r2SCAN-D4/SMD//B3LYP-D4 run on aqueous Ge–H oxidation reaction between CH3C(O)OOH and the GeH(GeH3)F-H cluster model of Ge, 3 further explicit waters, etchant at 1 mol/L, an alternative to the lowest path found, one-step oxidation (remark: this method missed its lab check; ωB97M-V's barriers for Ge and SiGe are far above those from measured etch rates) finished: Gibbs free energy of activation ΔG‡ at 25 °C for the greatest climb from the reactants or any previously reached minimum = 70.0 kJ mol⁻¹
r2SCAN-D4/SMD//B3LYP-D4 run on OH⁻ attack on Si(GeH3)F2–H (molecular model of SiGe) in water with rupture of the Si–H bond, 3 further explicit waters, etchant at 1 mol/L, associative path (remark: this method missed its lab check; another path, with a much lower barrier, may be taken instead) finished: Gibbs free energy of activation ΔG‡ at 25 °C for the greatest climb from the reactants or any previously reached minimum = 62.1 kJ mol⁻¹, decadic logarithm of the Eyring–Polanyi rate per bond in s⁻¹ at 25 °C with etchant at 1 mol dm⁻³ = 1.9
ωB97M-V/C-PCM//B3LYP-D4 run on wet chemical oxidation of the Ga-As bond in GaAs (cluster model Ga(OH)2(H2O)-AsH2) by aqueous Br2, 3 further explicit waters, etchant at 1 mol/L, multistep oxidation (remark: this method missed its lab check; rough, as its top isn't a saddle; the metal has fewer neighbors than in many solids, so may react far more easily than its film; the metal may hold too few waters; ωB97M-V's barriers on metals are below measured ones) finished: Gibbs free energy of activation ΔG‡ at 25 °C for the greatest climb from the reactants or any previously reached minimum = 6.4 kJ mol⁻¹, decadic logarithm of the Eyring–Polanyi rate per bond in s⁻¹ at 25 °C with etchant at 1 mol dm⁻³ = 11.7
PBE0-D3(BJ)/SMD//B3LYP-D4 run on water-mediated Ge–F bond cleavage in aqueous [GeF4–F]⁻, 3 further explicit waters, in pure water, associative path (remark: this method missed its lab check) finished: Gibbs free energy of activation ΔG‡ at 25 °C for the greatest climb from the reactants or any previously reached minimum = 55.0 kJ mol⁻¹, log10 of the reaction rate per bond in 1/s from the Eyring equation for pure water at 25 °C = 3.2
r2SCAN-D4/SMD//B3LYP-D4 run on aqueous oxidation of the Si-Si bond of Si(OSiH3)2(SiH3)-SiH3 (a cluster model of silicon under its native oxide) by H2O2, 3 further explicit waters, etchant at 1 mol/L, multistep oxidation (remark: this method missed its lab check) finished: Gibbs free energy of activation ΔG‡ at 25 °C for the greatest climb from the reactants or any previously reached minimum = 59.3 kJ mol⁻¹, decadic logarithm of the Eyring–Polanyi rate per bond in s⁻¹ at 25 °C with etchant at 1 mol dm⁻³ = 2.4
ωB97M-V/SMD//B3LYP-D4 run on cleavage of the Ga–As bond by H3PO4 in water for the GaCl2(H2O)-AsH2 cluster model of GaAs, 3 further explicit waters, etchant at 1 mol/L, an alternative to the lowest path found, a path on which the metal first binds the new group (remark: this method missed its lab check; the metal has fewer neighbors than in many solids, so may react far more easily than its film; the metal may hold too few waters; ωB97M-V's barriers on metals are below measured ones) finished: Gibbs free energy of activation ΔG‡ at 25 °C for the greatest climb from the reactants or any previously reached minimum = 65.2 kJ mol⁻¹
r2SCAN-D4/SMD//B3LYP-D4 run on the aqueous cleavage of the Si-O bond of Si(CH3)-O at a corner of the cage Si4O6, whose other corners bear H (a cluster model of a low-k organosilicate) by HF with H3O⁺, 3 further explicit waters, etchant at 1 mol/L, its parts already together, associative path (remark: this method missed its lab check) finished: Gibbs free energy of activation ΔG‡ at 25 °C for the greatest climb from the reactants or any previously reached minimum = 71.5 kJ mol⁻¹, base-10 logarithm of the per-bond Eyring rate in s⁻¹ at 25 °C and a pre-associated etchant concentration of 1 mol L⁻¹ = 0.3
PBE0-D3(BJ)/SMD//B3LYP-D4 run on aqueous reaction SiF3-NH2 + HF + H3O⁺ (Si–N cleavage, silicon nitride cluster model), 3 further explicit waters, etchant at 1 mol/L, its parts already together, associative path (remark: this method missed its lab check; ωB97M-V's Si-N barriers are far below those from measured etch rates) finished: Gibbs free energy of activation ΔG‡ at 25 °C for the greatest climb from the reactants or any previously reached minimum = 75.6 kJ mol⁻¹, base-10 logarithm of the per-bond Eyring rate in s⁻¹ at 25 °C and a pre-associated etchant concentration of 1 mol L⁻¹ = -0.5
ωB97M-V/C-PCM//B3LYP-D4 run on reaction of liquid water with Si(GeH3)2(OH)-H (a cluster model of SiGe) that breaks the Si-H bond, 3 further explicit waters, in pure water, associative path (remark: this method missed its lab check) finished: Gibbs free energy of activation ΔG‡ at 25 °C for the greatest climb from the reactants or any previously reached minimum = 108.9 kJ mol⁻¹, log10 of the reaction rate per bond in 1/s from the Eyring equation for pure water at 25 °C = -6.3
PBE0-D3(BJ)/SMD//B3LYP-D4 run on cleavage of the V–O bond by H3PO4 in water for the VO(OH)2-OVO(OH)2 cluster model of V2O5, 3 further explicit waters, etchant at 1 mol/L, a path on which the metal first binds the new group (remark: this method missed its lab check; the metal has fewer neighbors than in many solids, so may react far more easily than its film; the metal may hold too few waters; ωB97M-V's barriers on metals are below measured ones; forms with a further bridge, which can be much lower, were left out) finished: Gibbs free energy of activation ΔG‡ at 25 °C for the greatest climb from the reactants or any previously reached minimum = 57.4 kJ mol⁻¹, decadic logarithm of the Eyring–Polanyi rate per bond in s⁻¹ at 25 °C with etchant at 1 mol dm⁻³ = 2.7
r2SCAN-D4/SMD//B3LYP-D4 run on breaking of the Si–O bond by an aqueous F⁻ ion in a Si(NHSiH3)(OSiH3)(OH)-OSiH3 cluster representing silicon oxynitride, 3 further explicit waters, etchant at 1 mol/L, associative path (remark: this method missed its lab check) finished: Gibbs free energy of activation ΔG‡ at 25 °C for the greatest climb from the reactants or any previously reached minimum = 57.5 kJ mol⁻¹, decadic logarithm of the Eyring–Polanyi rate per bond in s⁻¹ at 25 °C with etchant at 1 mol dm⁻³ = 2.7
r2SCAN-D4/SMD//B3LYP-D4 run on the aqueous cleavage of the Si-O bond of Si(OH)3-OGa(OH)2(H2O) (a cluster model of a silicate of Ga) by OH⁻, 3 further explicit waters, etchant at 1 mol/L, associative path (remark: this method missed its lab check; the metal has fewer neighbors than in many solids, so may react far more easily than its film; the metal may hold too few waters; forms with a further bridge, which can be much lower, were left out) finished: Gibbs free energy of activation ΔG‡ at 25 °C for the greatest climb from the reactants or any previously reached minimum = 97.1 kJ mol⁻¹, decadic logarithm of the Eyring–Polanyi rate per bond in s⁻¹ at 25 °C with etchant at 1 mol dm⁻³ = -4.2
r2SCAN-D4/SMD//B3LYP-D4 run on reaction of aqueous HF2⁻ with Si(OSiH3)2(SiH3)-H (a cluster model of the native oxide on silicon) that breaks the Si-H bond, 3 further explicit waters, etchant at 1 mol/L, an alternative to the lowest path found, associative path (remark: this method missed its lab check; rough, as a constrained structure stands in for a saddle) finished: Gibbs free energy of activation ΔG‡ at 25 °C for the greatest climb from the reactants or any previously reached minimum = 100.2 kJ mol⁻¹
PBE0-D3(BJ)/SMD//B3LYP-D4 run on Si-N cleavage by F⁻(aq) + NH4⁺(aq) in Si(NHSiH3)3-NH2 (SiN cluster model), 3 further explicit waters, etchant at 1 mol/L, its parts already together, an alternative to the lowest path found, associative path (remark: this method missed its lab check; ωB97M-V's Si-N barriers are far below those from measured etch rates) finished: Gibbs free energy of activation ΔG‡ at 25 °C for the greatest climb from the reactants or any previously reached minimum = 54.3 kJ mol⁻¹
LC-ωPBE-D3(BJ)/SMD//B3LYP-D4 run on silicon nitride wet-etch step in which aqueous HF with acetic acid breaks the Si-N bond of the model cluster Si(NH2)3-N(SiH3)2, 3 further explicit waters, etchant at 1 mol/L, its parts already together, an alternative to the lowest path found, associative path (remark: this method missed its lab check; ωB97M-V's Si-N barriers are far below those from measured etch rates) finished: Gibbs free energy of activation ΔG‡ at 25 °C for the greatest climb from the reactants or any previously reached minimum = 88.7 kJ mol⁻¹
ωB97M-V/C-PCM//B3LYP-D4 run on aqueous-phase peracetic acid oxidation of the Ge-Si bond in a GeH(SiH3)F-SiH3 cluster representing SiGe, 3 further explicit waters, etchant at 1 mol/L, multistep oxidation (remark: this method missed its lab check; ωB97M-V's barriers for Ge and SiGe are far above those from measured etch rates) finished: Gibbs free energy of activation ΔG‡ at 25 °C for the greatest climb from the reactants or any previously reached minimum = 95.3 kJ mol⁻¹, decadic logarithm of the Eyring–Polanyi rate per bond in s⁻¹ at 25 °C with etchant at 1 mol dm⁻³ = -3.9
DLPNO-CCSD(T)/CBS//B3LYP-D4 plus ωB97M-V/SMD solvation run on Si-C bond breaking by F⁻ in the water-solvated Si(OH)F2-CH3 cluster model of a low-dielectric-constant organosilicate, 3 further explicit waters, etchant at 1 mol/L, associative path (remark: this method missed its lab check) finished: Gibbs free energy of activation ΔG‡ at 25 °C for the greatest climb from the reactants or any previously reached minimum = 161.5 kJ mol⁻¹, decadic logarithm of the Eyring–Polanyi rate per bond in s⁻¹ at 25 °C with etchant at 1 mol dm⁻³ = -15.5
r2SCAN-D4/SMD//B3LYP-D4 run on cleavage of the W–O bond by HF in water for the WO2(OH)-OWO2OH cluster model of WO3, 3 further explicit waters, etchant at 1 mol/L, an alternative to the lowest path found, a path on which the metal first binds the new group (remark: this method missed its lab check; the metal has fewer neighbors than in many solids, so may react far more easily than its film; the metal may hold too few waters; ωB97M-V's barriers on metals are below measured ones; forms with a further bridge, which can be much lower, were left out) finished: Gibbs free energy of activation ΔG‡ at 25 °C for the greatest climb from the reactants or any previously reached minimum = 44.4 kJ mol⁻¹
DLPNO-CCSD(T)/CBS//B3LYP-D4 plus ωB97M-V/SMD solvation run on breaking of the Ge-Si bond in a cluster model of SiGe, GeH3-SiH3, on reaction with OH⁻ in the aqueous phase, 3 further explicit waters, etchant at 1 mol/L, direct path with no adduct (remark: this method missed its lab check; ωB97M-V's barriers for Ge and SiGe are far above those from measured etch rates) finished: Gibbs free energy of activation ΔG‡ at 25 °C for the greatest climb from the reactants or any previously reached minimum = 123.3 kJ mol⁻¹, decadic logarithm of the Eyring–Polanyi rate per bond in s⁻¹ at 25 °C with etchant at 1 mol dm⁻³ = -8.8
PBE0-D3(BJ)/SMD//B3LYP-D4 run on aqueous cleavage of the Hf-O bond of Hf(OH)3-OZr(OH)3 (a cluster model of doped or mixed HfO2) by HCl, 3 further explicit waters, etchant at 1 mol/L, its parts already together, a path on which the metal first binds the new group (remark: this method missed its lab check; the metal has fewer neighbors than in many solids, so may react far more easily than its film; the metal may hold too few waters; ωB97M-V's barriers on metals are below measured ones; forms with a further bridge, which can be much lower, were left out) finished: Gibbs free energy of activation ΔG‡ at 25 °C for the greatest climb from the reactants or any previously reached minimum = 62.7 kJ mol⁻¹, base-10 logarithm of the per-bond Eyring rate in s⁻¹ at 25 °C and a pre-associated etchant concentration of 1 mol L⁻¹ = 1.8
ωB97M-V/C-PCM//B3LYP-D4 run on aqueous oxidation of the Si-Si bond of Si(AsH2)(SiH3)(OH)-SiH3 (a cluster model of silicon with arsenic) by peracetic acid, 3 further explicit waters, etchant at 1 mol/L, multistep oxidation (remark: this method missed its lab check) finished: Gibbs free energy of activation ΔG‡ at 25 °C for the greatest climb from the reactants or any previously reached minimum = 92.5 kJ mol⁻¹, decadic logarithm of the Eyring–Polanyi rate per bond in s⁻¹ at 25 °C with etchant at 1 mol dm⁻³ = -3.4
PBE0-D3(BJ)/SMD//B3LYP-D4 run on Si-O bond breaking by H2F3⁻ in the water-solvated Si(CH3)3-OSiH3 cluster model of a low-permittivity organosilicate, 3 further explicit waters, etchant at 1 mol/L, an alternative to the lowest path found, associative path (remark: this method missed its lab check) finished: Gibbs free energy of activation ΔG‡ at 25 °C for the greatest climb from the reactants or any previously reached minimum = 88.8 kJ mol⁻¹
ωB97M-V/C-PCM//B3LYP-D4 run on the aqueous cleavage of the Si-O bond of Si(CH3)2-O in the ring Si(CH3)2O(SiH2O)2 (a cluster model of a low-k organosilicate) by water, 3 further explicit waters, in pure water, direct path with no adduct (remark: this method missed its lab check) finished: Gibbs free energy of activation ΔG‡ at 25 °C for the greatest climb from the reactants or any previously reached minimum = 142.5 kJ mol⁻¹, log10 of the reaction rate per bond in 1/s from the Eyring equation for pure water at 25 °C = -12.2
r2SCAN-D4/SMD//B3LYP-D4 run on acid hydrolysis of the Si–F bond in Si(OH)F2-F by aqueous H3O⁺, 3 further explicit waters, etchant at 1 mol/L, associative path (remark: this method missed its lab check; probably too high, as the hydronium must stay beside the bond) finished: Gibbs free energy of activation ΔG‡ at 25 °C for the greatest climb from the reactants or any previously reached minimum = 69.4 kJ mol⁻¹, decadic logarithm of the Eyring–Polanyi rate per bond in s⁻¹ at 25 °C with etchant at 1 mol dm⁻³ = 0.6
ωB97M-V/SMD//B3LYP-D4 run on wet-etch reaction in which aqueous HF2⁻ breaks the Ge-Ge bond of germanium modeled as a Ge(GeH3)F2-GeH3 cluster, 3 further explicit waters, etchant at 1 mol/L, associative path (remark: this method missed its lab check; the vibrations don't confirm a saddle; B3LYP-D4 and ωB97M-V disagree, so the saddle may be misplaced; ωB97M-V's barriers for Ge and SiGe are far above those from measured etch rates) finished: Gibbs free energy of activation ΔG‡ at 25 °C for the greatest climb from the reactants or any previously reached minimum = 127.8 kJ mol⁻¹, decadic logarithm of the Eyring–Polanyi rate per bond in s⁻¹ at 25 °C with etchant at 1 mol dm⁻³ = -9.6, log_10 of the second-order transition-state theory rate constant per bond in M⁻¹ s⁻¹ (25 °C, dilute limit) = -9.6
LC-ωPBE-D3(BJ)/SMD//B3LYP-D4 run on Si–Br bond-breaking reaction of SiH(SiH3)2–Br, a cluster model for Si following halogen-based etching, with HF2⁻(aq), 3 further explicit waters, etchant at 1 mol/L, associative path (remark: this method missed its lab check) finished: Gibbs free energy of activation ΔG‡ at 25 °C for the greatest climb from the reactants or any previously reached minimum = 66.9 kJ mol⁻¹, decadic logarithm of the Eyring–Polanyi rate per bond in s⁻¹ at 25 °C with etchant at 1 mol dm⁻³ = 1.1
ωB97M-V/SMD//B3LYP-D4 run on B–O bond cleavage in B(OH)2-OSi(OH)3 (a borosilicate glass cluster model) by H2SO4 in aqueous solution, 3 further explicit waters, etchant at 1 mol/L, its parts already together, associative path (remark: this method missed its lab check) finished: Gibbs free energy of activation ΔG‡ at 25 °C for the greatest climb from the reactants or any previously reached minimum = 59.8 kJ mol⁻¹, base-10 logarithm of the per-bond Eyring rate in s⁻¹ at 25 °C and a pre-associated etchant concentration of 1 mol L⁻¹ = 2.3
PBE0-D3(BJ)/SMD//B3LYP-D4 run on F⁻-mediated splitting of Si(OH)F2-OSiH3 (SiO2 model cluster) at its Si–O bond under aqueous conditions, 6 further explicit waters, etchant at 1 mol/L, associative path (remark: this method missed its lab check) finished: Gibbs free energy of activation ΔG‡ at 25 °C for the greatest climb from the reactants or any previously reached minimum = 50.8 kJ mol⁻¹, decadic logarithm of the Eyring–Polanyi rate per bond in s⁻¹ at 25 °C with etchant at 1 mol dm⁻³ = 3.9
PBE0-D3(BJ)/SMD//B3LYP-D4 run on the aqueous oxidation of the Si-Si bond of SiH(SiH3)2-SiH3 (a cluster model of silicon) by H2O2, 3 further explicit waters, etchant at 1 mol/L, multistep oxidation (remark: this method missed its lab check) finished: Gibbs free energy of activation ΔG‡ at 25 °C for the greatest climb from the reactants or any previously reached minimum = 118.8 kJ mol⁻¹, decadic logarithm of the Eyring–Polanyi rate per bond in s⁻¹ at 25 °C with etchant at 1 mol dm⁻³ = -8.0
r2SCAN-D4/SMD//B3LYP-D4 run on the aqueous oxidation of the Si-H bond of Si(SiH3)2(OH)-H (a cluster model of silicon) by HO2⁻, 3 further explicit waters, etchant at 1 mol/L, multistep oxidation (remark: this method missed its lab check) finished: Gibbs free energy of activation ΔG‡ at 25 °C for the greatest climb from the reactants or any previously reached minimum = 31.7 kJ mol⁻¹, decadic logarithm of the Eyring–Polanyi rate per bond in s⁻¹ at 25 °C with etchant at 1 mol dm⁻³ = 7.2
ωB97M-V/SMD//B3LYP-D4 run on H3O⁺-mediated Si–N bond hydrolysis in Si(CH3)3–NHSiH3 (SiCN cluster model) in aqueous solution, 3 further explicit waters, etchant at 1 mol/L, an alternative to the lowest path found, direct path with no adduct (remark: this method missed its lab check; ωB97M-V's Si-N barriers are far below those from measured etch rates) finished: Gibbs free energy of activation ΔG‡ at 25 °C for the greatest climb from the reactants or any previously reached minimum = 35.3 kJ mol⁻¹
ωB97M-V/C-PCM//B3LYP-D4 run on the aqueous cleavage of the Si-O bond of Si(OSiH3)2(OH)-OSiH3 (a cluster model of SiO2) by water (helped by ethylenediamine), 3 further explicit waters, etchant at 1 mol/L, an alternative to the lowest path found, associative path (remark: this method missed its lab check) finished: Gibbs free energy of activation ΔG‡ at 25 °C for the greatest climb from the reactants or any previously reached minimum = 56.0 kJ mol⁻¹